compound, symmetry, case, theory, remark, result
(111) facet of SrF2, -, "reaction Sr* + F* + HCOOH(g) → Sr(HCOO)* + HF(g) at a top Sr atom (originally bonded to 7 F), in-plane supercell area: 1.29 nm2", RPBE//r2SCAN+rVV10, not checked against measurements, ligand uptake energy (negative = exothermic) 0.43 eV
alpha-quartz O2Si, -, "Hf–S complex (Hf_Si–S_O), charge -1, spin 1/2, about C1 symmetry, nucleus: Si with 3 O at 1.64 to 1.66 Å and 1 S at 2.06 Å, 3.03 Å from the atom with the most spin", PBEsol on HSE06 geometries, this charge is never the stable one, ∫(ρ↑ − ρ↓) dV over the atom's Voronoi cell 0.186 electrons
A-type La2O3, -, "Al–N complex (Al_La–N_O), charge +2, spin 1/2, on the O site with 4 La at a mean 2.39 Å, about C1 symmetry, nucleus: O with 1 N at 1.37 Å and 5 La at 2.70 to 3.11 Å, 1.37 Å from the atom with the most spin", DFT-HSE06, -, ¹⁷O hyperfine coupling (A_xx + A_yy + A_zz)/3 -26.0 MHz; ¹⁷O anisotropic HFCC A_aniso (A∥ = A_iso + 2A_aniso) -43.8 MHz; ¹⁷O quadrupolar coupling constant C_Q -11.0 MHz; η_EFG 0.70; ∫(ρ↑ − ρ↓) dV over the atom's Voronoi cell 0.250 electrons; s contribution to the site's PAW-sphere spin magnetisation 0.005 electrons
InGaZnO4 (R3m) with Ta on 4% of the Ga sites (4.9×10²⁰ cm⁻³), -, "crystal with Ga and Zn in separate layers, periodic array of neutral dopants, at the undoped r2SCAN lattice, no spin-orbit coupling", TASK on r2SCAN geometries, the same calculation in HSE06 missed its lab check, "theoretical change in E_g on adding as many electrons to the undoped host in jellium -0.027 eV; optical band gap widening (undoped host, same electron concentration, jellium background) 1.041 eV; optical mass m_opt with the donors replaced by host atoms and jellium at the same free-electron count 0.417 m0; unscreened plasma energy E_p of the undoped host with an equal conduction-electron density on a uniform positive background 1.80 eV"
pseudomorphic Si0.5Ge0.5 on Si(001), -, Ge atom (bonded to 2 Si at 2.38 Å and 2 Ge at 2.42 to 2.44 Å; 4.4 Å from the defect's centre; 0.7 Å into the Si0.5Ge0.5 from the interface) at interstitial H (charge -1; 0.5 Å into the Si from the interface) in a stack, DFT-HSE06, one small model of the interface, IAO partial charge on Ge in the ground state -0.04 e
bare monoclinic ZrO2(-111), -, "reaction Zr(NMe2)4 → Zr(NMe2)3* + NMe2* (dissociative adsorption), 1.33 nm² cell", r2SCAN+rVV10, other bonds change too, ΔZPE_rxn (separated reactants → product) -0.02 eV
GaN, -, "Mn–P complex (Mn_Ga–P_N), net charge +1, electron spin 3/2, roughly Cs local symmetry", r2SCAN on HSE06 geometries, -, total gallium spin population 0.12 electrons; total manganese spin population 2.91 electrons; total nitrogen spin population 0.08 electrons; total phosphorus spin population -0.11 electrons
amorphous 2:1:3 indium-gallium-zinc oxide, -, "O atom (bonded to 1 In and 3 Zn; 3.65 Å from the defect) at interstitial H (charge -1; as a hydroxyl; nearest metals Zn at 2.1 Å, Zn at 2.3 Å, Zn at 2.4 Å, In at 2.5 Å and In at 2.7 Å)", HSE06 on r2SCAN geometries, "such values missed their lab check; a learned potential made the glass; the structure isn't a minimum in HSE06; metals trap two of the electrons, and in HSE06 such forms are almost never as stable as charge +1; includes a lasting rearrangement of the glass", electric quadrupole coupling constant C_Q of the O-17 nucleus -1.97 MHz
single GaSe-type AlSe layer on a single HfSe2 layer in antiparallel orientation and AbC BaaB registry, -, "bottom-up stacking notation, uppercase anions, strained into a commensurate 1×1 cell", r2SCAN+rVV10, not checked against measurements, E_VBM(Γ) − E_vac (top side) -5.883 eV; wavefunction weight on layer 1 from the bottom at the valence band edge E_v 100 %; wavefunction weight on layer 2 from the bottom at the valence band edge E_v 0.00 %; conduction band minimum at M relative to the top vacuum level -4.972 eV; proportion of the conduction-band-edge state localised in layer 1 from the bottom 100 %; proportion of the conduction-band-edge state localised in layer 2 from the bottom 0.00 %
vacant Si site near the boundary between HfO2 and a Si(001) substrate, -, "1.6 Å into the Si from interface 2, the lower (001) face of Si against HfO2, at a site bonded to 4 Si", TASK, one site in one model; a nearby site is lower; a lower state of another sort isn't counted; the defect moves or rebonds away from this site; includes a wider rearrangement of the stack; not converged with the cell's size; a charge may be bound only by the small cell; the same calculation in HSE06 missed its lab check, U_eff (q = 0) -0.95 eV
Bi at the Σ11 (332)[1-10] symmetric tilt grain boundary in bcc Mo, -, one solute atom per 0.93 nm², DFT-PBEsol, the same calculation in r2SCAN missed its lab check, "minimum segregation energy over all sites, relative to a substitutional site in bulk Mo (negative if bound) -1.40 eV"
a single Ti adatom on Ti(0001) under 1.5% of biaxial tension, -, -, transition-state theory on PBEsol, "not checked against measurements; only a scale, as the barrier is under 3 kT", hopping rate per path in the easiest direction at 100 °C 6.6e+10 s⁻¹; hopping rate per path in the easiest direction at 250 °C 1.5e+11 s⁻¹; hopping rate per path in the easiest direction at 400 °C 2.4e+11 s⁻¹
amorphous In-Ga-Zn oxide (In:Ga:Zn = 3:1:1), -, "O atom (bonded to 1 In, 1 Ga and 1 Zn at 1.81 to 2.11 Å), defect-free, quenched sample 6", r2SCAN with semicore states, such values missed their lab check; a learned potential made the glass, electric quadrupole coupling constant C_Q of the O-17 nucleus 5.74 MHz
"freestanding ZrO2 membrane with (001) faces and 6 cation layers, derived from the monoclinic P21/c polymorph", -, "p(2×1), clean surfaces, 2 substitutional Dy at Zr sites with 1 O vacancy per 54 Å² cell, dopants in the middle of the film", r2SCAN on r2SCAN+rVV10 geometries, not checked against measurements; includes the doped film's leaving its phase, Dy solution energy with bixbyite Dy2O3 as the Dy source and monoclinic ZrO2 as the sink 0.198 eV per Dy; size of the change in the vacuum-level discontinuity caused by doping 0.04 eV
trigonal NNb2, No. 162, "vacancy-mediated migration of Hf, substitutional on the Nb site, paired with V_Nb", optB86b-vdW on r2SCAN geometries, the same calculation in r2SCAN missed its lab check, diffusion activation energy at constant vacancy concentration 3.08 eV
bilayer of GaSe-type GaInSe2 (Se-In-Ga-Se from the bottom) on SnSe2 in AbC BaaB stacking, -, "bottom-up stacking notation, uppercase anions, strained into a commensurate 1×1 cell", r2SCAN+rVV10, not checked against measurements, energy relative to AbC AccA stacking 8.64 meV per unit cell; interlayer gap Δz between the interfacial atomic planes 3.194 Å; potential step (top vacuum minus bottom vacuum) 286.5 mV; interlayer shear mode (SM) frequency for rigid layers 12.5 1/cm; interlayer breathing frequency ω_LB in the rigid-layer model 24.1 1/cm; electron transfer from the bottom layer to the top layer -0.29 ×10¹² cm⁻²
Int-1 of the acidic (H3O⁺) hydrolysis of Ge–O in the GeO2 model cluster Ge(OH)3–OGe(OH)3 (aqueous), -, "4 further explicit waters, etchant at 1 mol/L, associative path; at this point: adduct", B3LYP-D4/C-PCM, -, interatomic distance r(Ge-O) for the bond to the departing group 1.785 Å
(001)-oriented polar orthorhombic ZrO2 film (space group Pca2_1) between two short-circuited WSi2(110) electrodes, -, "8 cation planes thick, tetragonal WSi2 strained to fit the film, abrupt single-domain model, polarization counted from cubic fluorite", LDA on r2SCAN+rVV10 geometries, the same calculation in r2SCAN+rVV10 missed its lab check; the electrode is strained by up to 7.2%; includes any change in the interface's bonding, electron barrier with polarization pointing away from the electrode minus that with it pointing toward the electrode -1.00 eV
"(2×2)-O/Ru(0001) (0.25 ML, hcp hollow)", -, "intact adsorbed PCl3, surface coverage 0.99 nm⁻²", r2SCAN on r2SCAN+rVV10 geometries, "at best metastable, as a reacted form is lower", Φ_(surface+adsorbate) 5.13 eV
a-Na2Si2O5, -, "reaction Na-O + NH3 → Na-NH2 + H-O of one molecule with one Na-O bond, for cleavage of one typical Na–O bond of length 2.33 Å, Na center bound to 5 O, departing O bound to 1 Si and 3 Na, angles at O of 94°, 101° and 113° to the bond", r2SCAN on r2SCAN+rVV10 geometries, "barely checked against measurements; a learned potential made the glass; other bonds change too; probably about 0.2 eV too low, to judge by coupled cluster on molecules; the search is unsure in glasses with a metal; the attacked bond doesn't fully break", reaction barrier measured from the free molecule and the empty glass 2.04 eV; E_act with respect to the molecule's most favorable state next to the bond 2.17 eV
otherwise clean GaN(10-10), -, "reaction NH3(g) + CH3* → NH2* + CH4(g) (exchange with a surface group; the molecule's H atom bonds to the surface group's C atom, and the rest of the molecule stays on the surface) at a surface Sc atom next to N, a neighbouring N bears H, 1.32 nm² cell", transition-state theory on RPBE//r2SCAN+rVV10, not checked against measurements, "lg(k/s⁻¹), adsorbed state → TS, at 700 °C 11.0; lg(k/s⁻¹), adsorbed state → TS, at 900 °C 11.3; lg(k/s⁻¹), adsorbed state → TS, at 1100 °C 11.5"
"substitutionally O-doped InAlP2 (P-4m2, 1.56% of P sites, 3.4×10²⁰ cm⁻³)", -, "ordered alloy, periodically repeated neutral dopants, lattice constants fixed at the undoped r2SCAN values, no SOC", TASK on r2SCAN geometries, not checked against measurements, "E_c(0.21 of Γ→Z) − E_CBM in the undoped host 0.113 eV; doping-induced change in the energy of the electron valley at 0.21 along the Γ→Z line above the conduction band edge -0.008 eV; energy of the R conduction valley above the CBM, undoped host 0.117 eV; change on doping in the energy of the conduction valley at R relative to the band edge 0.026 eV"
"Ir(111)-(2×2)-O (fcc hollow, 1/4 ML)", -, "gain peak (mostly the C-C stretch of CH bonded to two C and Ru) in the infrared difference spectrum (after less before, reacting groups only, field normal to the surface, 20 cm-1 line width) of the step RuCp2 → C10H9Ru* + H* (RuCp2 dissociates at a C-H bond of a ring), slab model with a cell area of 1.0 nm²", r2SCAN+rVV10, such values missed their lab check in r2SCAN+rVV10; the product may have lower forms, ω_harm 1371 1/cm
aqueous hydrolysis of the germanium model compound Ge(GeH3)(OH)2-GeH3 at the Ge-Ge bond, -, "1 further explicit water, in pure water, an alternative to the lowest path found, direct path with no adduct", LC-ωPBE-D3(BJ)/SMD//B3LYP-D4, this method missed its lab check; ωB97M-V's barriers for Ge and SiGe are far above those from measured etch rates, Gibbs energy of activation at 25 °C taken as the largest increase from the reactants or any preceding minimum 177.1 kJ/mol
CH3OH* → CH2OH* + H* on Rh(111) at an hfac precoverage of 1.3 nm⁻², -, "1.57 nm² cell, hfac: hexafluoroacetylacetonate", harmonic transition-state theory on r2SCAN+rVV10//rev-vdW-DF2, the same calculation in rev-vdW-DF2 missed its lab check on clean surfaces' barriers; the slab's lower magnetic state isn't used, "log10(k_f/s⁻¹) at 200 °C 6.0; log10(k_f/s⁻¹) at 300 °C 7.2; log10(k_f/s⁻¹) at 400 °C 8.0; log10 of the reverse rate constant in s⁻¹ at 300 °C, per site at unit coverages 6.4"
HfO4Zr, No. 7, "Si–W complex (Si_Hf–W_Hf), polar o-phase, (001) planes stacked Hf/Zr/Hf/Zr, q = +1, spin state S = 1/2, local symmetry ~C1", r2SCAN on HSE06 geometries, -, total hafnium spin population 0.01 electrons; total oxygen spin population 0.21 electrons; total silicon spin population 0.00 electrons; total tungsten spin population 0.73 electrons; total zirconium spin population 0.05 electrons
the reaction Ta(CH3)3Cl2* → Ta(CH3)3Cl* + Cl* on Si-terminated TaSi2(10-12) precovered with 6.5 I per nm², -, 1.53 nm² cell, harmonic transition-state theory on r2SCAN+rVV10//rev-vdW-DF2, "the same calculation in rev-vdW-DF2 missed its lab check on clean surfaces' barriers; the saddle has no imaginary mode on a rigid slab; the surface itself rearranges; the layer rearranges into a higher form than its reference, and a lower one may exist; the search may have missed a lower arrangement of the layer; the saddle is mainly another motion than the bond's breaking; may be too fast, as any rise to the separated fragments isn't counted", "log10 of the reactive uptake coefficient at 300 °C, excluding site blocking by the layer -17.7"
amorphous HfO2 with 6.7 OH per nm², -, "surface Hf atom (bonded to 6 O and H, and to Si of the adsorbate; 1.6 Å below the adsorbate-free surface's top heavy atom) beside intact adsorbed SiH2, coverage 0.84 per nm²", r2SCAN+rVV10, "one small patch, and a learned potential made the glass; at best metastable, as a reacted form is lower; a bond of the surface opens", min. Hf-O bond distance 2.06 Å; largest bond length d(Hf–O) 2.26 Å; bond distance R(Hf–H) 2.21 Å; d(Hf–Si_ads) 2.67 Å
amorphous Ga-Zn-O with Ga:Zn = 1:2, -, "O atom (bonded to 2 Ga and 2 Zn; 3.77 Å from the defect) at an O vacancy (charge +2; the missing O was bonded to 1 Ga and 3 Zn; nearest metals Zn at 2.1 Å, Ga at 2.3 Å, Zn at 2.5 Å, Zn at 2.7 Å and Zn at 2.9 Å)", DFT-r2SCAN, such values missed their lab check; a learned potential made the glass; includes a lasting rearrangement of the glass, electric quadrupole coupling constant C_Q of the O-17 nucleus 2.72 MHz; quadrupolar asymmetry 0.73
the gas-phase dissociative electron attachment e⁻ + C2F5CH=CH2 → CH2CHCF2⁻ + CF3, -, "parent molecule: 3,3,4,4,4-pentafluoro-1-butene", CCSD(T)//ωB97X-D3(BJ), not checked against measurements, 0 K thermochemical limit for the reaction 2.98 eV
CH3C(CH2)CH3 adsorbed on Al/Cu-terminated θ-CuAl2(101), -, -, rev-vdW-DF2, this method missed its lab check on binding energies, adsorption free energy in the harmonic approximation at 200 °C and 10 Pa 0.68 eV; adsorption free energy in the harmonic approximation at 300 °C and 10 Pa 0.91 eV; adsorption free energy in the harmonic approximation at 400 °C and 10 Pa 1.13 eV
amorphous InGaZnO4 surface model (OH coverage = 6.9 nm⁻²), -, "band of the antisymmetric W-F stretch of F bonded to W (mixed with the W-O stretch of OH bonded to Ga and W; the lower in wavenumber of 2 such; one mode per cell) at the reacting site before the step O-WF5* + H2O → O-WF4(OH)* + HF (earlier: WF6 binds at O-H and loses F as HF), slab model with a cell area of 1.2 nm²", rev-vdW-DF2, "one small patch, and a learned potential made the glass", average length of the bonds undergoing the stretching vibration 1.923 Å